When CsGaI4 (I-42m) is calculated with r²SCAN, the electronic permittivity by r2SCAN is 3.16.
We ran r²SCAN on Ba2ZnO2Br2 (C2/m) and found that its electronic permittivity by r2SCAN is 3.58.
We ran r²SCAN on ScGaO₃ (R3m) and found that its electronic permittivity by r2SCAN is 4.14.
When PbCuScS₃ (Cmcm) is calculated with r²SCAN, the electronic permittivity by r2SCAN is 10.22.
We ran r²SCAN on PbGe₂S₄ (Ama2) and found that its electronic permittivity by r2SCAN is 7.92.
We ran r²SCAN on BaSrSeS (R3m) and found that its electronic permittivity by r2SCAN is 4.57.
We ran r²SCAN on LiAs₃O₄Cl₂ (P1) and found that its electronic permittivity by r2SCAN is 4.15.
We ran r²SCAN on LiH (Fm3̄m) and found that its electronic permittivity by r2SCAN is 3.89. Experiment gives LiH (Fm-3m) an electronic permittivity of 3.61.
We ran r²SCAN on Sr₂NbO₃N (Immm) and found that its electronic permittivity by r2SCAN is 6.30.
When LiLuO2 (I41/amd) is calculated with r²SCAN, the electronic permittivity by r2SCAN is 3.65.
When 6H-PbI₂ is calculated with r²SCAN, the electronic permittivity by r2SCAN is 5.62. In experiments on PbI2 (P-3m1), the electronic permittivity is 6.1 (in the basal plane, infrared reflectivity).
We ran r²SCAN on Cs₂PdBr₄ (P4/mmm) and found that its electronic permittivity by r2SCAN is 2.87.
When CuScTeSe (P2₁/m) is calculated with r²SCAN, the electronic permittivity by r2SCAN is 10.72.
We ran r²SCAN on Tl₃TaO₄ (P6₃/m) and found that its electronic permittivity by r2SCAN is 4.39.
We ran r²SCAN on LiCd₂InTe₄ (I4̄2m) and found that its electronic permittivity by r2SCAN is 6.92.
We ran r²SCAN on LiGa₂SbO₆ (Pmn2₁) and found that its electronic permittivity by r2SCAN is 3.74.